indium niobate (P2/c), La substituting for Nb, 1-in-4 replacement; PET-OMat-S (machine-learned potential); substitution energy 3.21 eV
ordered Sn0.375Ge0.375Si0.25 (Pmm2), Tl substituting for Sn (next to 4 Si), 1-in-12 replacement; r²SCAN+rVV10; substitution energy 0.90 eV
ordered W0.125Mo0.875 (R-3m), Mn substituting for Mo (site 1 of 3), 1-in-28 replacement; SevenNet-0 (machine-learned potential); substitution energy -0.07 eV
MgY2N (P63/mmc), Cd substituting for Mg, 1 in 8; hybrid DFT (HSE06); substitution energy -0.40 eV
Ag2SnBiTe4 (P2/m), Sb substituting for Bi, 1-in-4 replacement; DFT (PBEsol); substitution energy 0.18 eV
fluorite-type PtSn2 (Fm-3m), Mg substituting for Sn, 1-in-16 replacement; BEEF-vdW (remark: doubtful); substitution energy -0.89 eV
WAlO4 (C2/m), Sc substituting for W, 1-in-6 replacement; DFT (PBEsol); substitution energy -2.50 eV
Pt3Ag (I4/mmm), Zn substituting for Ag, 1-in-8 replacement; r²SCAN+SOC (remark: doubtful: it includes the strain energy of another functional's geometry); substitution energy -1.40 eV